HSE gives an iron–nitrogen defect pair (Fe_Ga–N_i) in wurtzite gallium nitride [P6_3mc, #186] (charge -1, spin 3/2, about Cs symmetry, nucleus: Ga with 4 N at 1.91 to 1.98 Å, 3.24 Å from the atom with the most spin, mean of 2 alike) a CQ(⁶⁹Ga) of -13.5 MHz, an EFG asymmetry parameter η of 0.46, an atomic spin population (Voronoi partitioning) of 0.005 electrons, a net s-electron spin within the atom's projector augmented-wave sphere of 0.001 electrons, a p-projected spin magnetization within the atom's PAW sphere of 0.002 electrons and a d-projected spin magnetization within the atom's PAW sphere of 0.001 electrons.